Computed values

crystal	space group	case	functional	remark	pair binding energy (positive when binding is favorable) [eV]
Cu	Fm-3m	B-O pair (interstitial B and interstitial O), 108-site supercell, 2.81 Å apart, sharing 2 host neighbours, B beside 6 Cu, O beside 6 Cu	RPBE on rescaled r2SCAN geometries	not checked against measurements; the lone B has another site of nearly the same energy	-0.104